Computed values

* 4BS (Pb$_{5}$O$_{4}$(SO$_{4}$)), O vacancy (V$_{\mathrm{O}}$), site 4e at 0.14 0.67 0.21, in the growth that favours it most: r2SCAN with HSE06 band edges (remark: further charges may be stable) formation energy with Fermi level in mid gap 0.74 eV
* PdGeS$_{3}$ in C2/m, Pd on the Ge site (Pd$_{\mathrm{Ge}}$): r2SCAN+rVV10 with HSE06 band edges unpaired electrons (charge +1) 1, unpaired electrons (charge 0) 0.00, unpaired electrons (charge -1) 1, unpaired electrons (charge -2) 0.00
* BaZr$_{2}$F$_{11}$ in Ibam, (010)-oriented surface, outermost layer F, subsurface 2 F: DFT-r2SCAN tensile surface stress averaged over directions -0.5 N/m
* In$_{2}$Ti$_{2}$O$_{7}$ in C2/m, O interstitial (O$_{\mathrm{i}}$), in the growth that favours it most: r2SCAN with HSE06 band edges (remark: further charges may be stable) formation energy with Fermi level in mid gap 2.21 eV